According to DFT-HSE06, La-site Cr in A-type lanthanum oxide (lowest formation energy configuration for each q) (remark: the supercell may bias an open shell's anisotropy; a charge isn't stable at this strain; not checked against measurements) has an ε(+1/0) − E_VBM at +2% biaxial (001) strain of 2.771 eV.